Simulation summary

Cs2RbAlCl6 in Fm-3m
functional: r2SCAN+rVV10
electric field gradient (EFG) Vzz at cesium nuclei: 0.00 ×10²¹ V/m²
electric field gradient (EFG) Vzz at rubidium nuclei: 0.00 ×10²¹ V/m²
electric field gradient (EFG) Vzz at aluminum nuclei: 0.00 ×10²¹ V/m²
electric field gradient (EFG) Vzz at chlorine nuclei: 9.60 ×10²¹ V/m²
Cl-site field-gradient asymmetry parameter: 0.00
magnitude of CQ(Cl): 19.0 MHz

Mg4PtZn in F-43m
functional: DFT (r2SCAN)
bulk modulus B0: 55 GPa

Ba2AgF8 in Immm
functional: DFT (r2SCAN)
electric field gradient (EFG) Vzz at silver nuclei: -17.8 ×10²¹ V/m²
Ag-site field-gradient asymmetry parameter: 0.38
electric field gradient (EFG) Vzz at barium nuclei: 0.104 ×10²¹ V/m²
Ba-site field-gradient asymmetry parameter: 0.04
magnitude of CQ(Ba): 0.591 MHz
frequency of the uppermost Ba NQR line: 0.296 MHz

CeRu4B4 in I41/acd
functional: DFT (r2SCAN)
L* value: 81
a* value: 0.00
b* value: 2
C* value in CIELAB color space: 2

Rb2BeTiSe4 in Fddd
functional: r2SCAN+rVV10
formation energy relative to the convex hull: 0.0 meV/atom
cohesive energy (E_coh): 3.99 eV atom⁻¹
theoretical density: 3.83 g/cc

TiAuB in Cmcm
functional: DFT (r2SCAN)
average Bader charge of Ti: 1.53 e
average Bader charge of Au: -0.65 e
average Bader charge of B: -0.89 e

KSeF6 in R-3m
functional: DFT (r2SCAN)
enthalpy of formation: -2.07 eV atom⁻¹

BaAg2SiTe2S2 in C2
functional: r2SCAN+rVV10
elastic stiffness constant C46: -5.8 GPa

Hf3Zr3TiN8 in R-3m
functional: hybrid DFT (HSE06)
calculated VBM–CBM gap: 0.00 eV

Ra2CeTaO6 in C2/m
functional: hybrid DFT (HSE06)
calculated VBM–CBM gap: 2.49 eV

Ag3In2(PO4)3 in C2/c
functional: DFT (r2SCAN)
mh* (27° from c*): 6.7 m_e
hole mass mh at 5 degrees from [10−1]: 19 m_e

Y3Pd3Ga in C2/m
functional: DFT (r2SCAN)
Y 4d partial density of states at the Fermi level per eV per Y atom: 0.83
Pd 4d partial density of states at the Fermi level per eV per Pd atom: 0.16
Ga 4s partial density of states at the Fermi level per eV per Ga atom: 0.044
Ga 4p partial density of states at the Fermi level per eV per Ga atom: 0.77

K2OsO3 in P63/m
functional: DFT (r2SCAN)
absolute local spin moment on Os including SOC: 0.69 Bohr magnetons
absolute local spin moment on O including SOC: 0.18 Bohr magnetons

AgScSeS in R3m
functional: DFT (r2SCAN)
effective hole mass parallel to the ab plane: 0.49 m_e
hole mass parallel to the c-axis: 0.93 m_e

NiSnF4 in P-1
functional: r2SCAN+U
conduction-band effective mass: 2.20 m_e

Ba5Pd2Bi in I4/mcm
functional: DFT (r2SCAN)
plasma frequency: 1.68 eV
root-mean-square Fermi velocity: 2.23 ×10⁵ m/s
figure of merit ρ0λ: 42.2 ×10⁻¹⁶ Ω m²
lowest plasma frequency ωp: 1.28 eV
ωp,max: 1.85 eV
ρ0λ along the best axis: 35.4 ×10⁻¹⁶ Ω m²

LaMg2Zn2Ga2 in R-3m
functional: DFT (r2SCAN)
maximum ρλ over the transport axes: 36.3 ×10⁻¹⁶ Ω m²

RuPt4 in I4/m
functional: DFT (r2SCAN)
real part of the relative permittivity at 633 nm: -29
dielectric loss factor ε″ at 633 nm wavelength: 28

thallium bismuth telluride in R-3m
functional: r2SCAN+rVV10
electric field gradient (EFG) Vzz at tellurium nuclei: -1.49 ×10²¹ V/m²
Te-site field-gradient asymmetry parameter: 0.00

Rb3KRu2O8 in P-3m1
functional: DFT (r2SCAN)
enthalpy of formation: -1.48 eV atom⁻¹

PrGaO3 in Pnma
functional: DFT (r2SCAN)
enthalpy of formation: -2.90 eV atom⁻¹

ThCoSiC in P4/nmm
functional: DFT (r2SCAN)
mean ε2 over 800–2500 nm (interband only, no Drude term): 14

GaAsO3 in Pcca
functional: DFT (r2SCAN)
first-neighbor distance r(Ga–O): 1.80 Å
first-neighbor distance r(As–O): 1.83 Å

Na2CdMnCl6 in R3
functional: hybrid DFT (HSE06)
calculated min. direct gap: 4.23 eV

MnRh3Pt in P21/m
functional: DFT (r2SCAN)
enthalpy of formation: -0.23 eV atom⁻¹

ZrAgB in R3m
functional: DFT (r2SCAN)
real part of the relative permittivity at 633 nm: -7.8
dielectric loss factor ε″ at 633 nm wavelength: 18

Ba2Mn(AsO4)2 in P21/c
functional: r2SCAN+U
conduction-band effective mass: 0.46 m_e

Rb2BaPu3O12 in R-3m
functional: DFT (r2SCAN)
formation energy relative to the convex hull: 33 meV/atom
cohesive energy (E_coh): 5.21 eV atom⁻¹
theoretical density: 6.42 g/cc
formation energy with SOC: -2.669 eV atom⁻¹

CaY2Au2 in P4/mbm
functional: DFT (r2SCAN)
enthalpy of formation: -0.75 eV atom⁻¹

Co2AuS4 in Fd-3m
functional: DFT (r2SCAN)
electric field gradient (EFG) Vzz at cobalt nuclei: -1.26 ×10²¹ V/m²
Co-site field-gradient asymmetry parameter: 0.00
magnitude of CQ(Co): 12.8 MHz
frequency of the uppermost Co NQR line: 2.74 MHz
electric field gradient (EFG) Vzz at gold nuclei: 0.00 ×10²¹ V/m²
electric field gradient (EFG) Vzz at sulfur nuclei: 4.19 ×10²¹ V/m²

Gd3ONS2 in C2/m
functional: DFT (r2SCAN)
electric field gradient (EFG) Vzz at oxygen nuclei: -1.28 ×10²¹ V/m²
O-site field-gradient asymmetry parameter: 0.85
magnitude of CQ(O): 0.791 MHz
frequency of the uppermost O NQR line: 0.214 MHz
electric field gradient (EFG) Vzz at nitrogen nuclei: -1.63 ×10²¹ V/m²
N-site field-gradient asymmetry parameter: 0.22

Ca3Mn2Si3O12 in I41/a
functional: r2SCAN+U
first-neighbor distance r(Si–O): 1.62 Å
first-neighbor distance r(Mn–O): 1.91 Å
first-neighbor distance r(Ca–O): 2.32 Å